{"formula": "MgCdS2", "sg": "R3m", "case": "+3% (10-10) biaxial strain, out-of-plane dimension fixed", "xc": "HSE06@PBE", "calculated direct band gap [eV]": 2.622}
{"formula": "In2GaPSb2", "sg": "I-4m2", "xc": "r²SCAN", "softest optical mode frequency at q = 0 (negative if unstable) [cm^-1]": 48.32}